Simulation summary

According to DFT-PBEsol, a neutral Ga-site vacancy in tetragonal MnFeGa (I4mm, tetragonal) (27-atom simulation cell) (remark: doubtful) has a density of states within about 0.4 eV of the Fermi energy of 0.894 states/eV per atom, a degree of spin polarisation around EF of 8.73 %, a total spin moment ms of the cell of 0.840 Bohr magnetons and a maximum local spin moment of 0.970 Bohr magnetons.
At the PET-OMat-S+D3(BJ) (machine-learned potential) level, a sheet of monoclinic In4Ga2Te3Se3 (Cm, monoclinic) (layer number N = 1) shows a ΔEf of -0.30 eV per atom.